Simulation summary

| Compound | Symmetry | Case | Theory | Remark | Result |
|---|---|---|---|---|---|
| dissociative electron capture by gaseous CoOBr to give CoO + Br⁻ | - | - | CCSD(T)//ωB97X-D3(BJ) | not checked against measurements | thermodynamic energy threshold E_thr at 0 K 0.18 eV |
| LaRh₂P₂ | P4/nmm | r2SCAN-relaxed structure | r2SCAN + spin-orbit coupling + Boltzmann transport with a constant mean free path | the same calculation in r2SCAN missed its lab check; so anisotropic that a polycrystal's value can lie far from the mean | initial slope dρ_H/dB of the ordinary Hall resistivity for B ∥ a at 295 K (negative if electron-like) 5.47 ×10⁻¹⁰ m³/C; normal Hall coefficient at 295 K in a weak magnetic field parallel to c (negative for n-type conduction) 4.48 ×10⁻¹⁰ m³/C; 295 K ordinary Hall coeff. (low field, avg. over directions, − for electrons, + for holes) 5.14 ×10⁻¹⁰ m³/C |
| YAG (Y3Al5O12) | Ia-3d | interstitial Ru | DD-RSH-CAM | a lower state may be missing; a further charge may be stable; this method missed its lab check | lowest thermodynamically stable charge state 0.00 e |
| SiMe3Cl adsorbed on amorphous Si3N4 with 4.3 NH2 and 4.3 NH per nm² | - | intact molecule, surface coverage 0.86 nm^-2 | ωB97M-V//r2SCAN+rVV10 | not checked against measurements; one small patch, and a learned potential made the glass; the surface is metastable, as it has a lower form | binding energy to the surface (negative if bound) -0.59 eV |
| reaction Mo((CH3)3CN)(N(CH3)2)2* → Mo((CH3)3CN)(N(CH3)2)* + N(CH3)2* on Si-terminated hexagonal MoSi2(10-11) | - | - | harmonic transition-state theory on r2SCAN+rVV10//rev-vdW-DF2 | the same calculation in rev-vdW-DF2 missed its lab check on barriers; only an estimate, as no saddle converged | log10 of the forward rate constant in s⁻¹ at 200 °C 6.4; log10 of the forward rate constant in s⁻¹ at 300 °C 7.6; log10 of the forward rate constant in s⁻¹ at 400 °C 8.4; log10(k_rev/s⁻¹) at 300 °C, per site at unit coverages 0.7 |
| tetragonal (P42/nmc) Hf0.5Zr0.5O2 with Mg on 3.12% of the cation sites and compensating vacancies on 1.56% of the O sites | - | clamped to the polar phase's (001) plane at -1% biaxial strain, in its own lowest orientation, one quasi-random Zr16Hf15MgO63 cell | DFT-LDA | not checked against measurements | shortest edge length of the pseudo-cubic unit cell 4.946 Å; intermediate pseudocubic lattice parameter 5.030 Å; longest pseudocubic axis 5.136 Å |
| 4H-SiC | P63mc | N on C's site next to interstitial H, 4H polytype, charge 0, on the C site with 4 Si at 1.89 Å | r2SCAN meta-GGA | such values missed their lab check | initial-state contribution to the C 1s XPS binding-energy shift from the pristine crystal, averaged over 2 atoms 2.5 Å from the defect centre -0.03 eV; initial-state contribution to the C 1s XPS binding-energy shift from the pristine crystal, averaged over 2 atoms 2.6 Å from the defect centre -0.18 eV; initial-state contribution to the C 1s XPS binding-energy shift from the pristine crystal, averaged over 2 atoms 3.2 Å from the defect centre 0.17 eV; initial-state C 1s core-level shift ΔEB with respect to the perfect crystal for the atom at 3.4 Å from the defect centre -0.01 eV; initial-state C 1s core-level shift ΔEB with respect to the perfect crystal for the atom at 3.8 Å from the defect centre 0.10 eV |
| amorphous H₁₂Si₁₀₈ (a-Si:H, 10 at.% H) | - | reaction Si-Si + NH3 → Si-NH2 + H-Si of one molecule with one Si-Si bond, one site selected for a low TS, d(Si–Si) = 2.49 Å, neighbors: 4 Si (attacked atom), 4 Si (leaving atom), angles to the bond at the leaving atom = 82°, 111°, 132° | r2SCAN+rVV10 | this method missed its lab check on reaction energies; a learned potential made the glass; some cells of the glass have a lower form | ΔrE relative to the infinitely separated molecule and glass, negative if exoergic -0.66 eV |
| wurtzite GaN | P6₃mc | substitutional ruthenium on the gallium site, μ_tot(q = +2) = 1 μB, μ_tot(q = +1) = 0 μB | DD-r2SCAN | such values missed their lab check | E_rel (q = +2, from the q = +1 geometry) 0.47 eV; HR factor, q = +2, starting at the q = +1 geometry 8.2; effective vibrational energy ħΩ of the charge +2 state along the +2/+1 configuration coordinate 50 meV; E_rel (q = +1, from the q = +2 geometry) 0.49 eV; HR factor, q = +1, starting at the q = +2 geometry 8.4; effective vibrational energy ħΩ of the charge +1 state along the +2/+1 configuration coordinate 51 meV |
| bare MgO(100) | - | etch step HBr(g) → Br (on 1 Mg) + H (on 1 O) (HBr splitting its H-Br bond, starting over Mg and O), 1.41 nm² cell | HSE06-D3(BJ)//r2SCAN+rVV10 | not checked against measurements | reaction energy from the separated reactants to the product -1.68 eV |
| gaseous SnMe3(NEt2) | - | name: (diethylamido)trimethyltin | ωB97M-V//ωB97X-D3(BJ) | not checked against measurements | first vertical ionization energy 7.45 eV; ionization energy (adiabatic) 6.89 eV |
| amorphous Ga₂O₃ (a-Ga₂O₃) | - | O atom (bonded to 3 Ga; 3.08 Å from the defect) at interstitial H (charge -1; as a hydroxyl; nearest metals Ga at 2.4 Å, Ga at 2.4 Å, Ga at 2.5 Å, Ga at 2.8 Å and Ga at 3.2 Å) | r2SCAN meta-GGA | such values missed their lab check; a learned potential made the glass; metals trap two of the electrons, and in HSE06 such forms are almost never as stable as charge +1; includes a lasting rearrangement of the glass | ¹⁷O C_Q 4.93 MHz; electric-field-gradient (EFG) asymmetry η 0.31 |